Calculated properties

* the gas-phase protolysis SiH2ClNH2 + NH3 → SiH2(NH2)2 + HCl: PW6B95-D3(BJ)//ωB97X-D3(BJ) (remark: the same calculation in ωB97M-V missed its lab check on activation energies; the saddle lies below the separated products) activation enthalpy at 298 K (from separated reactants, singlet path) 34.9 kJ/mol
* V_O in a-In-Hf-O (In:Hf = 5:1): HSE06 (relaxed in HSE06) (remark: a learned potential made the glass; not checked against measurements) standard deviation over sites of the lowest single-hop barrier (charge +2, the vacancy moves) 0.32 eV
* α-Ga2O3 (R-3c) with Ge at 6.25% of the Ga positions and a dopant density of 2.6 × 10²¹ /cm³, periodic array of neutral dopants, at the undoped r2SCAN lattice, no spin-orbit coupling: HSE06 on r2SCAN geometries (remark: not checked against measurements) Fermi level above the conduction band edge (undoped host with as many electrons in rigid bands) 1.841 eV, density of states at the Fermi level (undoped host with as many electrons in rigid bands) 2.9e+21 per eV per cm³
* tetragonal SnO, complex of substitutional sodium on the tin site and substitutional fluorine on the oxygen site, charge 0, atom: Na with 1 F at 2.22 Å and 3 O at 2.27 to 2.35 Å, part of the defect: r2SCAN ΔSCF (remark: such values missed their lab check, which had only other elements) core-level Na 1s binding-energy shift (relative to Na on Sn's site at charge -1) 0.38 eV, initial-state part of the Na 1s shift (relative to Na on Sn's site at charge -1) 0.34 eV, final-state (screening) part of the Na 1s shift (relative to Na on Sn's site at charge -1) 0.04 eV
* bare TiO2(110) in the rutile structure, ordered monolayer of the carboxylic acid C13H10O2 (R-COOH → RCOO* + H*, R = biphenyl-4-yl, H* on a surface anion), 3.49 molecules per nm², 2 per cell: rev-vdW-DF2 (remark: this kind of calculation missed its lab check; sensitive to the slab's thickness) monolayer thickness (from the uncoated surface's top atom to the molecules', not counting H) 8.6 Å
* a 5-atom Re cluster on bare monoclinic HfO2(-111), lowest form found, unreacted with the surface: r2SCAN+rVV10 (remark: this method missed its lab check) energy per atom relative to the bulk metal 2.86 eV, binding energy per atom against free atoms (positive if bound) 5.10 eV
* hydroxylated rutile SnO2(110) slab, 4.7 terminal OH and 4.7 μ-OH per nm², O atom (in HO2; bonded to O, and to Sn of the surface; accepting an H bond from O) of the adsorbed product of the step OH* + H2O2 → OOH* + H2O, coverage 0.78 per nm²: r2SCAN ΔSCF on r2SCAN+rVV10 geometries (remark: its lab check passed, but had no case like this; the product may have lower forms) core-level O 1s binding energy (from the vacuum level of the adsorbate-free surface, calibrated to one measured line) 537.32 eV, core-level O 1s binding-energy shift (relative to the substrate's own line) 1.32 eV, initial-state part of the O 1s shift (relative to the substrate's own line) 0.54 eV, final-state (screening) part of the O 1s shift (relative to the substrate's own line) 0.78 eV
* adsorbate-free Si(001)-(2×1) with one As atom immediately below the reaction site, reaction SiH2Cl2(g) → SiHCl2* + H* (dissociative adsorption) at the two atoms of one dimer (bare Si and bare Si), 2.36 nm² cell: transition-state theory on HSE06-D3(BJ)//r2SCAN+rVV10 (remark: r2SCAN+rVV10 missed its lab check on barriers; its electronic state is in doubt) log10 of the rate constant of crossing the barrier in s⁻¹ (from the adsorbed state, 800 °C) 9.5, log10 of the rate constant of crossing the barrier in s⁻¹ (from the adsorbed state, 1000 °C) 9.9
* normal spinel Al2MgO4, substitutional niobium on the aluminum site: r2SCAN with HSE06 band edges (remark: less sure for a partly filled d or f shell; the host's gap may be too narrow) transition level above valence band (+2/+1) 3.44 eV, transition level below conduction band (+2/+1) 3.74 eV, transition level above valence band (+1/0) 4.60 eV, transition level below conduction band (+1/0) 2.58 eV, transition level above valence band (0/-1) 5.75 eV, transition level below conduction band (0/-1) 1.43 eV
* splitting of Al(CH3)3* into Al(CH3)2* and CH3* on the (110) face of molybdenum with preadsorbed iodine at 5.3 × 10¹⁴ cm⁻², 1.12 nm² cell: rev-vdW-DF2 (remark: getting through the layer probably has a higher barrier; DFT didn't follow the whole path) Al-C distance in the transition state (breaking bond) 2.25 Å, magnitude of the transition state's imaginary frequency (rigid slab) 95 cm-1, net Bader charge on the adsorbate in the transition state -0.20 e, zero-point correction to the forward barrier -0.01 eV
* a-HfOF2, reaction Hf(NH3)* + 4 F* → Hf vacancy + HfF4(NH3)(g) at a top Hf atom (originally bonded to 6 F), 1.39 nm² cell: RPBE//r2SCAN+rVV10 (remark: not checked against measurements; a state may be metastable; one site of one small amorphous model) desorption energy of the etch product 0.85 eV
* TiSi2O6 (amorphous), reaction Ti-O + NH3 → Ti-NH2 + H-O of one molecule with one Ti-O bond, at one 1.79 Å bond picked as typical, with the attacked Ti bonded to 4 O, and the leaving O to 1 Si and 1 Ti at an angle of 129° to the bond: r2SCAN on r2SCAN+rVV10 geometries (remark: barely checked against measurements; a learned potential made the glass; probably about 0.2 eV too low, to judge by coupled cluster on molecules; the search is unsure in glasses with a metal; the attacked bond doesn't fully break) transition-state energy (relative to the free gas and the empty glass) 1.28 eV
* a-Si2N2O terminated by NH2 (1.7 nm⁻²), OH (3.4 nm⁻²) and NH (3.4 nm⁻²), F atom (in C2HF3O2; bonded to C; one of 3 alike) of reacted CF3COOH (inserted into a surface Si-N bond), coverage 0.85 per nm²: r2SCAN ΔSCF on r2SCAN+rVV10 geometries (remark: not checked against measurements; one small patch, and a learned potential made the glass; the surface is metastable, as it has a lower form; other products may be lower) core-level F 1s binding-energy shift (relative to F bonded to C in gaseous CF3COOH) -1.45 eV, initial-state part of the F 1s shift (relative to F bonded to C in gaseous CF3COOH) -0.45 eV, final-state (screening) part of the F 1s shift (relative to F bonded to C in gaseous CF3COOH) -1.00 eV
* Ta3N5 (amorphous), one N2 molecule, at one cell's lowest site, centred 1.84 Å from the nearest atom of the undisturbed glass, closest contact N to N 2.31 Å: r2SCAN on r2SCAN+rVV10 geometries (remark: not checked against measurements; a learned potential made the glass; bonds of the glass change; for the intact gas, which may also react with the glass) solution energy (from the free gas, negative if bound) 1.57 eV
* c-In2O3, substitutional tellurium on the oxygen site, net spin 1 μB at charge +3 and 0 μB at charge +2, in a metastable form at charge +2: r2SCAN + one-dimensional multiphonon theory with HSE06 coupling (remark: it has rearranged away from the named sites; one charge is never the lowest (negative U); from an extrapolated curve; such values missed their lab check badly, and real capture can be far faster) direct multiphonon capture cross-section at 300 K (electron capture at charge +3) 2.7e-14 cm²
* bare GeO2(110) in the rutile structure, ordered monolayer of the phosphonic acid C10H6F17O3P (R-PO(OH)2 → RPO3H* + H*, R = 1H,1H,2H,2H-perfluorodecyl, H* on a surface anion): BEEF-vdW on rev-vdW-DF2 geometries (remark: not checked against measurements; sensitive to the slab's thickness; a small difference, which magnifies errors; at one density or more, protons moved, so the layer isn't quite the equation's product) reaction energy per added molecule (on going from 2.24 to 2.80 per nm², negative if favourable) -2.9 eV